First-principles data

rev-vdW-DF2 run on the reaction MoCl4* + SiI3* → MoCl3* + SiClI3* on Si-terminated hexagonal MoSi2(10-11) (remark: the surface itself rearranges; a lower path, on which other bonds change too, may exist) finished: length of the breaking Mo-Cl bond in the transition state = 3.35 Å, Cl-Si separation at the saddle point for the nascent bond = 2.64 Å, magnitude of the imaginary frequency at the transition state in the rigid-slab approximation = 56 cm-1, net adsorbate charge at the transition state from Bader analysis = -1.38 e, zero-point energy correction to the forward activation energy = 0.00 eV